Calculations on the reaction Zr-O + H2 → Zr-H + H-O of one molecule with one Zr-O bond in Zr$_{2}$Al$_{2}$O$_{7}$ glass (at one 2.16 Å bond picked as typical, with the attacked Zr bonded to 6 O, and the leaving O to 1 Al and 2 Zr at angles of 117° and 125° to the bond) with PBE0-D3(BJ) on r²SCAN+rVV10 geometries (remark: a learned potential made the glass) yield a calculated band gap E$_{g}$ at Γ of the pristine host (no molecule present) of 6.10 eV and a calculated Γ-point band gap of the supercell in the pre-reaction complex of 6.08 eV.
With PBE0-D3(BJ) on r²SCAN+rVV10 geometries, we obtain for the reaction S-S + CH3OH → S-OCH3 + H-S of one molecule with one S-S bond in GeS$_{2}$ glass (at one 2.06 Å bond picked as typical, with the attacked S bonded to 1 S and 1 Ge, and the leaving S to 2 S at an angle of 107° to the bond) (remark: a learned potential made the glass) a calculated band gap E$_{g}$ at Γ of the pristine host (no molecule present) of 3.29 eV, a calculated Γ-point band gap of the supercell in the pre-reaction complex of 3.29 eV, a calculated HOMO–LUMO gap of the transition-state cell at Γ of 3.05 eV and a calculated band gap E$_{g}$ of the simulation cell (Γ point, product) of 3.33 eV.
With r²SCAN+rVV10, we obtain for the reaction In-O + HCl → In-Cl + H-O of one molecule with one In-O bond in InGaZnO$_{4}$ glass (at one 2.12 Å bond picked for a low transition state, with the attacked In bonded to 6 O, and the leaving O to 1 Zn and 2 In at angles of 116° and 138° to the bond) (remark: a learned potential made the glass) a calculated band gap E$_{g}$ at Γ of the pristine host (no molecule present) of 1.32 eV.
With r²SCAN+rVV10, we obtain for the reaction Ge-O + HCl → Ge-Cl + H-O of one molecule with one Ge-O bond in GeO$_{2}$ glass (at one 1.74 Å bond picked as typical, with the attacked Ge bonded to 4 O, and the leaving O to 2 Ge at an angle of 126° to the bond) (remark: a learned potential made the glass; the highest of 2 saddles; the attacked bond doesn't fully break) a calculated HOMO–LUMO gap of the transition-state cell at Γ of 3.02 eV.
With PBE0-D3(BJ) on r²SCAN+rVV10 geometries, we obtain for the reaction La-O + HCl → La-Cl + H-O of one molecule with one La-O bond in LaAlO$_{3}$ glass (at one 2.7 Å bond picked as typical, with the attacked La bonded to 7 O, and the leaving O to 2 Al and 2 La at angles of 77°, 92° and 134° to the bond) (remark: a learned potential made the glass) a calculated band gap E$_{g}$ at Γ of the pristine host (no molecule present) of 6.04 eV.